revPBE+D3(BJ) run on Cu2 Mg1 O4 in I41/a, at 3 GPa finished: reciprocal of the direction-averaged inverse hole effective mass = 2.845 m₀
GGA-PBEsol run on Zr3CN2 in P-3m1 finished: DOS within ~0.4 eV of E_F = 0.277 states/eV per atom
r²SCAN run on Ag1 Mg1 Ti1 Tl1 in F-43m finished: minimum optical phonon frequency ω_min at the Γ point (imaginary modes negative) = 85.78 cm^-1
r²SCAN0+D4 run on Al5P3As2 in R3m finished: computed minimum direct band gap = 4.035 eV
GGA-PBEsol run on ordered CdS0.125Se0.875 in Pm, +4.5% shear deformation between [100] and [001] finished: average electron effective mass = 0.06 m₀
GGA-PBE run on In1 Ni2 Sb1 in P21 finished: a-axis lattice constant = 5.164 Å, b lattice parameter = 5.065 Å, lattice parameter c = 5.301 Å, crystallographic density D_x = 8.546 g/cm³, ⟨d_NN⟩ = 2.595 Å, angle between the a and c axes of the conventional cell = 97.24 °
PET-MAD-S 1.6 (machine-learned potential) run on ordered Sn0.5Ge0.25Si0.25 in P-4m2, at 6 GPa finished: minimum optical phonon frequency ω_min at the Γ point (imaginary modes negative) = 35.27 cm^-1
BLYP run on fcc Ti finished: elastic modulus C44 = 53.62 GPa, Poisson's ratio (Voigt–Reuss–Hill average) = 0.363, longitudinal sound velocity v_l (polycrystalline) = 5.821 km s⁻¹, shear sound speed (polycrystalline) = 2.698 km s⁻¹, θ_D from elastic constants = 346.5 K [lab value: Ti (P63/mmc): transverse speed of sound = 3182 m/s, or 3.182 km/s (293 K); Ti (phase not stated): longitudinal speed of sound = 6070 m/s (polycrystal, 293 K, isotropic, unbounded solid); Ti (α (hcp), P63/mmc): Poisson's ratio = 0.33 (293 K); Ti (α, P63/mmc): Debye temperature = 420 K (calorimetric)]
r²SCAN+rVV10 run on Nb2 O5 in P2/m finished: E_form = -2.89 eV atom⁻¹ [lab value: formation enthalpy = -2.812 eV/atom (high-temperature form, 298 K)]
GGA-PBEsol run on Cd1 Cu1 Ga1 in Pmmm finished: crystallographic density D_x = 7.675 g/cm³, ⟨d_NN⟩ = 2.562 Å, a-axis lattice constant = 2.787 Å, b lattice parameter = 4.151 Å, lattice parameter c = 4.594 Å, average nearest-neighbor distance at the 4-coordinate Cd site = 2.687 Å
GGA-PBE run on Rb3CuO2 in R-3c finished: a-axis lattice constant = 8.228 Å, lattice parameter c = 15.06 Å, crystallographic density D_x = 3.972 g/cm³, ⟨d_NN⟩ = 2.367 Å, shortest Cu–X distance (X in the first shell) = 1.820 Å, largest Cu–ligand distance in the first coordination shell = 1.820 Å
LDA run on beta-Mg3As2 in P-3m1 finished: Hill-averaged shear modulus G_H = 27.66 GPa, VRH Young's modulus = 71.99 GPa, elastic modulus C11 = 110.0 GPa, elastic modulus C12 = 52.31 GPa, elastic modulus C13 = 31.34 GPa